Computed values

crystal	method	result
hexagonal MoTe2 (0001) with a cubic Rb2SnCl6 (111) overlayer	r2SCAN+rVV10 with HSE06 band edges	valence band offset Ev(Rb2SnCl6) − Ev(MoTe2) -2.77 eV; conduction band offset Ec(Rb2SnCl6) − Ec(MoTe2) -0.199 eV
cubic CaSe (100) with a cubic GaAs (110) overlayer	r2SCAN+rVV10 with HSE06 band edges	valence band offset Ev(GaAs) − Ev(CaSe) 0.0919 eV; conduction band offset Ec(GaAs) − Ec(CaSe) -1.45 eV
hexagonal BeO (10-10) with an orthorhombic GeS (100) overlayer	r2SCAN+rVV10 with HSE06 band edges	valence band offset Ev(GeS) − Ev(BeO) 3.87 eV; conduction band offset Ec(GeS) − Ec(BeO) -4.03 eV
Pm-3m Ca3BiN(100) on Pnma Mg2SiO4(010)	r2SCAN+rVV10 with HSE06 band edges	valence band offset Ev(Ca3BiN) − Ev(Mg2SiO4) 4.45 eV; conduction band offset Ec(Ca3BiN) − Ec(Mg2SiO4) -1.63 eV
trigonal BaMg2Sb2 (10-11) with a cubic CaO (100) overlayer, lattice match 2	r2SCAN+rVV10 with HSE06 band edges	valence band offset Ev(CaO) − Ev(BaMg2Sb2) -2.57 eV; conduction band offset Ec(CaO) − Ec(BaMg2Sb2) 1.57 eV
Fm-3m ZrO2(110) on Cmc21 Ge2ON2(110)	r2SCAN+rVV10 with HSE06 band edges	valence band offset Ev(ZrO2) − Ev(Ge2ON2) -0.725 eV; conduction band offset Ec(ZrO2) − Ec(Ge2ON2) -0.189 eV
ilmenite-type CaSnO3 (01-12) with an orthorhombic Zn2SnO4 (101) [spinel (111)] overlayer	r2SCAN+rVV10 with HSE06 band edges	valence band offset Ev(Zn2SnO4) − Ev(CaSnO3) 0.685 eV; conduction band offset Ec(Zn2SnO4) − Ec(CaSnO3) -1.30 eV
orthorhombic BaTiO3 (100) with a tetragonal PbTiO3 (100) overlayer	r2SCAN+rVV10 with HSE06 band edges	valence band offset Ev(PbTiO3) − Ev(BaTiO3) 0.847 eV; conduction band offset Ec(PbTiO3) − Ec(BaTiO3) 0.189 eV
P21/c LaTaO4(100) on Fm-3m Li2Te(110)	r2SCAN+rVV10 with HSE06 band edges	valence band offset Ev(LaTaO4) − Ev(Li2Te) -2.27 eV; conduction band offset Ec(LaTaO4) − Ec(Li2Te) -0.191 eV
anti-Ruddlesden-Popper Ca4P2O (110) with a tetragonal ZrO2 (101) overlayer	r2SCAN+rVV10 with HSE06 band edges	valence band offset Ev(ZrO2) − Ev(Ca4P2O) -4.50 eV; conduction band offset Ec(ZrO2) − Ec(Ca4P2O) -0.847 eV
orthorhombic Ca3GeO (110) with an orthorhombic SrGa2Te4 (010) overlayer	r2SCAN+rVV10 with HSE06 band edges	valence band offset Ev(SrGa2Te4) − Ev(Ca3GeO) -1.15 eV; conduction band offset Ec(SrGa2Te4) − Ec(Ca3GeO) -0.917 eV
P63/mmc LaSeF(10-10) on P-4m2 Ga2AsP(100) [zincblende (110)]	r2SCAN+rVV10 with HSE06 band edges	valence band offset Ev(LaSeF) − Ev(Ga2AsP) -1.10 eV; conduction band offset Ec(LaSeF) − Ec(Ga2AsP) -0.415 eV